According to LAK, VMoS₂Te₂ (space group P3m1) has a net spin moment of 0.15 μB/atom.
At the PBE level, TaVCo6 (space group Cmme) (2 + 2 superlattice) shows a net spin moment of 0.52 μB/atom.